{"formula": "Au3Ag2In", "sg": "P-6m2", "case": "(11-20) slab, slab thickness = 8.9 Å", "xc": "PBEsol", "density of states within about 0.2 eV of the Fermi level [states/eV per atom]": 0.316}